crystal & symmetry & case & method & remark & result \\
\hline
monoclinic HfO$_{2}$ & #14 & N-on-O substitution next to a N-on-O substitution, charge -1, spin 1/2, on the O site with 4 Hf at a mean 2.20 Å and the O site with 4 Hf at a mean 2.20 Å, about Ci symmetry, nucleus: O with 4 Hf at 2.14 to 2.26 Å, 2.78 Å from the atom with the most spin, mean of 2 alike & DD-PBE0 on HSE06 geometries & this charge is never the stable one; the sign means little, as η is near 1 & ¹⁷O quadrupolar coupling constant C$_{Q}$ 0.65 MHz \\
bond cleavage in adsorbed SiHCl$_{3}$ yielding SiHCl$_{2}$* + Cl* on the Mo/Si termination of tetragonal MoSi$_{2}$(110) & - & - & r2SCAN+rVV10//rev-vdW-DF2 & not checked against measurements & ΔE$_{rxn}$ (species adsorbed separately) -0.12 eV \\
added Cu atom in a-TaC & - & initially placed in the largest voids and relaxed, averaged over sites & RPBE on r2SCAN geometries & the same calculation in r2SCAN missed its lab check; a learned potential made the glass; other atoms move most in some hops; the glass settled further at some sites; single hops understate the barrier to diffusion & single-hop diffusion barrier, easiest hop 1.20 eV; solution energy at the saddle point of the lowest-barrier hop, relative to bulk Cu 1.23 eV \\
ZnEt2 adsorbed on bare Mo(110) & - & coverage 0.89 per nm², intact & rev-vdW-DF2 & at best metastable, as a reacted form is lower in r2SCAN+rVV10 & length of the shortest adsorbate-to-surface Zn-Mo bond 2.61 Å \\
Si$_{2}$N$_{2}$O (amorphous) & - & one Ar atom, at one cell's bottleneck, in a ring of 6 Si, 2 N and 4 O atoms, centred 1.97 Å from the nearest atom of the undisturbed glass, closest contact Ar to N 2.38 Å, at the transition state & r2SCAN+rVV10 & a learned potential made the glass & largest harmonic wavenumber of the guest species with the host immobilized 380 cm⁻¹; ω$_{harm}$ of the guest (2nd highest mode, fixed host) 260 cm⁻¹ \\
fully H-covered 4H-SiC(0001) (one adatom on each surface Si site) & - & O atom (in H3O4Ru; bonded to Ru) of reacted RuO4 (split into ORu (on C and Si) and 3 × OH (with H from the slab, on Si)), adsorbate coverage of 1.02 per nm² & PBEsol ΔSCF on r2SCAN+rVV10 geometries & its lab check passed, but had no case like this; other products may be lower & O 1s binding energy (referenced to the vacuum level of the adsorbate-free surface, calibrated to one measured line) 534.56 eV \\
cyclo[C(CH$_{2}$)CHCHCHCH]* dissociation to cyclo[C(CH$_{2}$)CCHCHCH]* + H* over the Sc/Si-terminated (010) surface of ScSi (indexed with c < a < b) & - & - & RPBE//rev-vdW-DF2 & - & forward activation barrier from the adsorbed reactant 1.77 eV; apparent activation barrier, referenced to the gas-phase reactant -0.27 eV \\
amorphous indium-gallium oxide (1:2 In:Ga) & - & O atom (bonded to 2 In and 2 Ga; 3.41 Å from the defect) at an O vacancy (charge 0; the missing O was bonded to 1 In and 2 Ga; nearest metals Ga at 1.6 Å, Ga at 1.8 Å, In at 2.2 Å, Ga at 3.2 Å and Ga at 3.5 Å) & r²SCAN & such values missed their lab check; a learned potential made the glass & C_Q(¹⁷O) 1.08 MHz; asymmetry parameter η of the electric field gradient tensor 0.59 \\
a-InGaZnO (In:Ga:Zn = 5:1:6) & - & Zn atom (bonded to 5 O at 2.01 to 2.17 Å), undefected host, quenched structure no. 4 & HSE06 on r2SCAN geometries & such values missed their lab check; a learned potential made the glass & C_Q (e²qQ/h) of ⁶⁷Zn 17.2 MHz \\
gaseous ZnEt(iPr) & - & name: ethyl(isopropyl)zinc & ωB97M-V//ωB97X-D3(BJ) & - & vertical IE 8.40 eV \\
gaseous C2H6 & - & name: ethane & CCSD(T)//ωB97X-D3(BJ) & - & vertical IE 12.71 eV; adiabatic ionization potential 11.46 eV \\
Cl$_{2}$ adsorbate on Si(111) with a complete Si–H termination layer & - & coverage 0.87 per nm², reacted: split into 2 × Cl (on Si), 1 Cl-Cl bond opened & r2SCAN+rVV10 & not checked against measurements; other products may be lower & adsorption energy with surface reaction, referenced to the gas-phase molecule (exothermic negative) -2.56 eV \\
stepped Ru(10-15) with one Ru atom at a depth of 3.9 Å replaced by Pt & - & - & rev-vdW-DF2 & this method missed its lab check on pure metals & Pt-for-Ru substitution energy vs. solid platinum and ruthenium -0.02 eV \\
Ge–Cd pair (neutral atoms, isolated) & - & lowest-lying state found, unrestricted orbitals & scalar-relativistic r2SCAN & - & expectation value of S² at a separation of 1.4 Å 2.01; expectation value of S² at a separation of 1.5 Å 2.01; expectation value of S² at a separation of 1.6 Å 2.01; expectation value of S² at a separation of 1.8 Å 2.01; expectation value of S² at a separation of 2 Å 2.01; expectation value of S² at a separation of 2.2 Å 2.01 \\
Si–Si bond rupture in aqueous medium with F⁻ as the etching species (silicon represented by the cluster SiH$_{2}$(OH)–SiH$_{3}$) & - & extra explicit waters: 3, etchant: 1 M, mechanism: associative & r2SCAN-D4/SMD//B3LYP-D4 & this method missed its lab check & activation free energy at 25 °C (largest rise from the reactants or any earlier minimum) 47.5 kJ mol⁻¹; log10 of the reaction rate per bond in 1/s from the Eyring equation at 25 °C with 1 M etchant 4.5 \\
*CH$_{3}$CHC → *CH$_{2}$CHC + *H on RuAl(100) (Al-terminated) & - & - & optB88-vdW//rev-vdW-DF2 & the same calculation in rev-vdW-DF2 missed its lab check & forward activation barrier from the adsorbed reactant 1.26 eV \\
orthorhombic NiSi & #62 & Si diffusion via vacancies, matrix self-diffusion, conventional cell b < a < c, Δμ$_{i}$ ≤ 0 and vacancy E$_{f}$ ≥ 0 as the only bounds on the rich limits, no limits from other compounds & r²SCAN & this method missed its lab check; diffusion in real samples may be far faster & diffusion activation energy at the equilibrium vacancy concentration under Ni-rich conditions 2.10 eV; diffusion activation energy at the equilibrium vacancy concentration under Si-rich conditions 3.05 eV \\
a-TiO$_{2}$ slab with 4.1 surface OH per nm² & - & reaction MoCl5 → MoCl4* + Cl* at a full inhibitor layer of aniline (bound by aniline + OH* → C6H6N* + H2O; 2.7 per nm²), supercell area of 1.46 nm² & r2SCAN+rVV10 & not checked against measurements; its electronic state is in doubt; one patch of a glass that a learned potential made & activation barrier from the adsorbed state 0.55 eV \\
fluorinated wurtzite ZnO(10-10), with 11.9 F per nm² & - & ligand transfer F* + SiCl4 → Cl* + SiFCl3, which hands Cl to a top Zn atom (originally bonded to 4 F and 1 O; already with 1 Cl in place of as many F), 1.34 nm² cell & r2SCAN+rVV10 & the surface is metastable, as it has a lower form & zero-point correction to the activation barrier from the adsorbed state 0.00 eV; ΔZPE‡ (separated reactants → TS) 0.01 eV; zero-point correction to the adsorption energy before reaction 0.02 eV; ZPVE correction to ΔE$_{rxn}$ (separated products relative to separated reactants) 0.01 eV \\
a-AlF$_{3}$ & - & reaction Al* + 3 F* + SiBr4(g) → Al vacancy + AlF2Br(g) + SiFBr3(g) at a top Al atom (originally bonded to 5 F), cell area 1.39 nm² & ωB97M-V//r2SCAN+rVV10 & r2SCAN+rVV10 missed its lab check on which materials etch; one site of one small amorphous model & overall reaction energy, normalised to the number of atoms removed 3.88 eV \\
Zr$_{2}$Al$_{2}$O$_{7}$ (amorphous) & - & reaction Al-O + HF → Al-F + H-O of one molecule with one Al-O bond, averaged over 3 representative bonds & rev-vdW-DF2 on r2SCAN+rVV10 geometries & the same calculation in r2SCAN+rVV10 missed its lab check on reaction energies; a learned potential made the glass; the search is unsure in glasses with a metal; many such bonds gave no path; at some sites the attacked bond doesn't fully break; at some sites it includes a lasting rearrangement of the glass & net reaction energy E$_{rxn}$ (reference: molecule in vacuum and empty glass matrix, negative values favorable) -0.11 eV \\
SrTiO$_{3}$ in the perovskite structure with 1 H_i and 1 Ti-site In per 8 f.u. & - & minimum-energy configuration among those sampled, fully optimized, P1 symmetry, a ≤ b ≤ c in pseudocubic notation & PBEsol on r2SCAN+rVV10 geometries & not checked against measurements & mean Born dynamical charge of strontium in the a direction 2.49 e; mean Born charge of strontium in the b direction 2.53 e; mean strontium Born dynamical charge along c 2.62 e; mean Born dynamical charge of titanium in the a direction 6.63 e; mean Born charge of titanium in the b direction 6.20 e; mean titanium Born dynamical charge along c 5.93 e \\
pair of neutral Re atoms in vacuum & - & lowest electronic state found, head-on collision, vs. center-of-mass energy & scalar-relativistic CCSD(T) & not checked against measurements; lacks spin-orbit coupling, which matters here & minimum approach distance at an energy of 1 eV 1.767 Å; minimum approach distance at an energy of 3 eV 1.705 Å; minimum approach distance at an energy of 10 eV 1.585 Å; minimum approach distance at an energy of 30 eV 1.421 Å \\
solid C12H28GeN2S3 (SMILES CN(C)CC(C)(C)[S][Ge]1([S-])[S]C(C)(C)C[N+]1(C)C) & - & crystal of discrete molecules packed in P21/c, 4 f.u. in the primitive cell & r2SCAN+rVV10//rev-vdW-DF2 & the same calculation in rev-vdW-DF2 missed its lab check on differences between like compounds & energy of sublimation in the static-lattice approximation 142.7 kJ mol⁻¹; enthalpy of sublimation at 298 K, estimated as the static sublimation energy minus 2RT 137.8 kJ mol⁻¹ \\